With HISS, we obtain for FeCoPt₂Ni₄ [C222, #21] a density of states within about 0.4 eV of the Fermi level of 0.271 states/eV per atom, a spin polarisation near the Fermi level of -29.24 %, a largest spin moment on one atom of 3.551 μB and an energy of mixing from CoPtNi2 and FePtNi2 in the I-4m2 structure of -9.734 meV/atom.
Calculations on MgInSc₂Ni [Cmcm, #63] with BLYP yield a density of states within about 0.4 eV of the Fermi level of 0.646 states/eV per atom.
With r²SCAN+SOC, we obtain for Ir3SnPb2 [R32] a density of states within about 0.4 eV of the Fermi level of 0.558 states/eV per atom and an energy of mixing from IrSn and IrPb in the P63/mmc structure of 2.639 meV/atom.
With r²SCAN, we obtain for Hf2MoPd [Cmmm] a density of states within about 0.4 eV of the Fermi level of 0.643 states/eV per atom.
With r²SCAN+SOC, we obtain for Ta₃Sn₂PbSe₆ [P-62m, #189] a density of states within about 0.4 eV of the Fermi level of 0.407 states/eV per atom and an energy of mixing from TaSnSe2 and TaPbSe2 in the P-6m2 structure of 4.481 meV/atom.
With HSE, we obtain for Be [P6₃/mmc, #194] a density of states within about 0.4 eV of the Fermi level of 0.051 states/eV per atom.
With HSE, we obtain for orthorhombic PdSn a density of states within about 0.4 eV of the Fermi level of 0.229 states/eV per atom.
With r²SCAN+SOC, we obtain for Al4N3As [Cm] a density of states within about 0.4 eV of the Fermi level of 0.033 states/eV per atom.